ωB97M-V//r2SCAN+rVV10 run on acetone adsorbed on fluorinated α-Al2O3(0001), with 15.3 bridging F per nm², coverage 0.73 per nm², intact (remark: not checked against measurements) finished: adsorption energy (negative if bound) = -0.35 eV
r2SCAN-D4//ωB97X-D3(BJ) run on gaseous SeOBr, name: bromooxoselenium (remark: not checked against measurements; a ground state's spin is unsure) finished: adiabatic EA = 2.18 eV, VDE (anion) = 3.79 eV
r2SCAN + Boltzmann transport with a constant relaxation time run on LiLuSn [P63mc], r2SCAN structure (remark: this method missed its lab check on Hall coefficients for a constant mean free path; a component's sign depends on the scattering that is assumed) finished: initial slope dρ_H/dB of the ordinary Hall resistivity for B ∥ a at 295 K (negative if electron-like) = 4.02 ×10⁻¹⁰ m³/C, ordinary weak-field Hall coefficient at 295 K with the field along the c axis (negative for electron-like carriers) = 14.9 ×10⁻¹⁰ m³/C, ordinary R_H at 295 K (low-field limit, directional average, negative if electron-like) = 7.64 ×10⁻¹⁰ m³/C
transition-state theory on PBE0-D3(BJ) run on the gas-phase reaction Al(nPr)3 → AlH(nPr)2 + propene (remark: not checked against measurements; the saddle lies below the separated products) finished: base-10 logarithm of the high-pressure limiting rate constant (in s⁻¹) at 200 °C = 0.9, base-10 logarithm of the high-pressure limiting rate constant (in s⁻¹) at 300 °C = 3.1, base-10 logarithm of the high-pressure limiting rate constant (in s⁻¹) at 400 °C = 4.7
r2SCAN+rVV10 run on isolated Cu atom on suspended defect-free single-layer 2H-MoS₂, strained 2% biaxially in tension, as adsorbed, periodic sheet model with 81 atoms (remark: the spin state depends on the k-mesh) finished: highest occupied molecular orbital (HOMO) energy with respect to the vacuum on the atom's side of the sheet = -4.58 eV, LUMO energy relative to the vacuum level on the atom's side = -4.48 eV
PBEsol run on rock-salt MgO with 2 Be for Mg in 16 formula units, one quasi-random cell, (111) film at -2% biaxial strain, space group P1, pseudocubic axes a ≤ b ≤ c (remark: not checked against measurements) finished: cell length a = 4.139 Å, b-axis lattice constant = 4.139 Å, unit cell parameter c = 4.143 Å, volume per formula unit = 17.74 Å3, largest deviation of α, β or γ from 90° = 1.0 deg
r2SCAN run on N on O's site in amorphous InGaZnO4 (cooled at 3 K/ps), at an O site originally bonded to Zn at 1.99 Å, In at 2.03 Å, In at 2.05 Å (remark: a learned potential made the glass; not checked against measurements, and a related check on crystals missed; one site in one model) finished: reaction energy ΔE for V_O (charge 0) + ½N₂ → filled site (charge -1) with E_F at the conduction band minimum (negative if favourable) = 1.15 eV, reaction energy ΔE for V_O (charge +2) + ½N₂ → filled site (charge -1) with E_F at the conduction band minimum (negative if favourable) = 0.72 eV
a collision-limit estimate on PBE0-D3(BJ) run on gas-phase reaction BMe2(CH2tBu) → BMe2 + CH2tBu (remark: not checked against measurements) finished: common logarithm of an upper bound on the high-pressure-limit rate constant in s⁻¹ at 200 °C = -23.6, common logarithm of an upper bound on the high-pressure-limit rate constant in s⁻¹ at 300 °C = -15.9, common logarithm of an upper bound on the high-pressure-limit rate constant in s⁻¹ at 400 °C = -10.5
rev-vdW-DF2 run on Al(N(CH3)2)Cp adsorbed on Al/Ir-terminated IrAl(110) finished: aluminum–carbon bond length in the adsorbate = 2.18 Å, r_max(C–C), adsorbate-internal bonds = 1.52 Å
r2SCAN ΔSCF on r2SCAN+rVV10 geometries run on bare RuAl (110) substrate, surface Ru atom (bonded to 6 Al and 4 Ru, and to Ti of the adsorbate; 0.2 Å below the adsorbate-free surface's top heavy atom) beside intact adsorbed TiCl4, θ = 1.00 nm⁻² (remark: its lab check passed, but had no case like this; partly dissociated, with a bond stretched by over 18%; at best metastable, as a reacted form is lower) finished: Ru 3d5/2 relative binding energy (substrate line set to zero) = 0.45 eV, Ru 3d5/2 BE shift from the substrate line (initial-state part only) = 0.16 eV, Ru 3d5/2 core-level shift from the substrate line (final-state part only) = 0.29 eV
r2SCAN+rVV10 run on clean ZrN(100) surface with an adsorbed Rh_2 cluster, most favorable stacked or standing-up configuration (remark: the program warned about an electronic state) finished: min. d(Rh–Rh), intracluster = 2.37 Å, minimum distance to surface N atoms = 2.01 Å, sum of the Bader charges of the cluster atoms = -0.98 e, sum of the Hirshfeld spin moments of the cluster atoms = 2.1 μB, adhesion energy of the cluster to the support, without cluster relaxation energy (positive = attractive) = 5.02 eV
CCSD(T)//ωB97X-D3(BJ) run on the gas-phase dissociative electron attachment e⁻ + MoCl(PMe3) → Mo(PMe3)⁻ + Cl (remark: not checked against measurements) finished: thermodynamic threshold energy at 0 K = 4.73 eV
r2SCAN run on Ru substituting for Ta in amorphous TaB₂, mean value over the sites sampled (remark: a learned potential made the glass) finished: Bader charge of Ru = -0.06 e, Bader atomic volume of Ru = 14.6 Å3, Ru magmom = 0.0 μB, distance from Ru to its nearest neighbor = 2.13 Å
scalar-relativistic PBE0 run on an isolated pair of neutral Ti and Pd atoms, lowest electronic state found, classical scattering by the repulsive part of the potential, by centre-of-mass energy (remark: not checked against measurements) finished: momentum-transfer cross section at 100 eV = 3.79 Å², momentum-transfer cross section at 300 eV = 2.41 Å², momentum-transfer cross section at 1000 eV = 1.36 Å², momentum-transfer cross section at 3000 eV = 0.701 Å²
r2SCAN+rVV10 run on a parallel bilayer of InSe sliding from AbbA BccB to AbbA CaaC stacking, at +4% biaxial strain, sites lettered from the bottom, anions in capitals (remark: this method missed its lab check) finished: shear DW width (FK model) = 3.09 nm
B2GP-PLYP-D3(BJ)//ωB97X-D3(BJ) run on the gas-phase dissociative electron attachment e⁻ + NCl3 → NCl2⁻ (as loosely held pieces) + Cl (remark: not checked against measurements) finished: thermodynamic threshold energy at 0 K = -0.77 eV
optB88-vdW//rev-vdW-DF2 run on the reaction SiI4* → SiI3* + I* on Si-terminated TiSi(210) (axes b < c < a) (remark: the same calculation in rev-vdW-DF2 missed its lab check; an adsorbate has partly split; it probably has a faster way to split) finished: activation barrier relative to the adsorbed reactant = 0.07 eV
RPBE//rev-vdW-DF2 run on CoCp2 adsorbed on Al/Co-terminated CoAl(110) (remark: the same calculation in rev-vdW-DF2 missed its lab check; the program warned about an electronic state) finished: adsorption energy E_ads (negative = bound) = 0.10 eV, ΔE_f (vs. Co(s), CH₄(g), H₂(g)) = 13.67 eV
B3LYP-D4/C-PCM run on third intermediate in the aqueous cleavage of the Si-N bond of Si(NHSiH3)2(OH)-NHSiH3 (a cluster model of silicon nitride) by H2SO4, 3 further explicit waters, etchant at 1 mol/L, its parts already together, associative path; at this point: adduct finished: length of the Si–N bond to the leaving group = 1.971 Å
r2SCAN+rVV10 run on a shorted capacitor of wurtzite AlN (0001) between Mo(110) electrodes, 10 cation planes thick, bcc Mo strained to fit the film, abrupt single-domain model, planes counted from the interface that the polarization points away from (remark: not checked against measurements) finished: mean Bader charge per cation in cation plane 7 = 2.40 e, mean Bader charge per cation in cation plane 8 = 2.40 e, mean Bader charge per cation in cation plane 9 = 2.39 e, mean Bader charge per cation in cation plane 10 = 2.16 e
HSE06 on r2SCAN geometries run on amorphous In-Zn oxide (In:Zn = 1:3), Zn atom (neighbours O at 1.93, 2.00, 2.03 and 2.08 Å; nearest metal Zn at 2.78 Å; 2.78 Å from the defect) at interstitial H (charge +1; as a hydroxyl; nearest metals Zn at 2.3 Å, In at 2.5 Å, Zn at 2.7 Å, Zn at 2.7 Å and Zn at 2.8 Å) (remark: such values missed their lab check; a learned potential made the glass; includes a lasting rearrangement of the glass) finished: nuclear quadrupole coupling constant C_Q of ⁶⁷Zn = -23.4 MHz, asymmetry parameter of the nuclear quadrupole interaction = 0.28
r2SCAN+rVV10 run on slab model of the monoclinic ZrO₂ (010) surface (P21/c, free-standing, 7 cation layers), clean surface (remark: not checked against measurements; the k-mesh can miss a band edge) finished: ionisation energy (mean of both faces) = 8.15 eV, electron affinity E_vac − E_C (avg. of both sides) = 4.18 eV, calculated energy gap (counting any surface states) = 4.0 eV
transition-state theory on r2SCAN+rVV10 run on clean Si(001)-2×1, with one P atom just under the site, reaction AsH3(g) → AsH2* + H* (dissociative adsorption) at the two atoms of one dimer (bare Si and bare Si), 2.36 nm² cell (remark: this method missed its lab check on barriers; a lower path may exist; the adsorbed state is at another site) finished: log10 k (s⁻¹) for barrier crossing from the adsorbed state, 400 °C = 8.4, log10 k (s⁻¹) for barrier crossing from the adsorbed state, 600 °C = 9.3, log10 k (s⁻¹) for barrier crossing from the adsorbed state, 800 °C = 9.8, log10 k (s⁻¹) for barrier crossing from the adsorbed state, 1000 °C = 10.2
HSE06 on r2SCAN geometries run on amorphous In-Zn oxide (In:Zn = 1:1), Zn atom (bonded to 4 O; 3.93 Å from the defect) at an O vacancy holding two H (charge +2; as one H on metal and a hydroxyl; the missing O was bonded to 4 In; nearest metals In at 1.9 Å, In at 2.2 Å, In at 2.3 Å, In at 2.3 Å and Zn at 3.5 Å) (remark: such values missed their lab check; a learned potential made the glass) finished: nuclear quadrupole coupling constant C_Q of ⁶⁷Zn = 22.0 MHz